Simulation summary

BaSrCo4O6 (space group C2/m, no. 12) by BEEF-vdW (remark: doubtful: it includes the strain energy of another functional's geometry) → enthalpy of mixing ΔH_mix from the Cmmm end members SrCo2O3 and BaCo2O3 6.865 meV atom⁻¹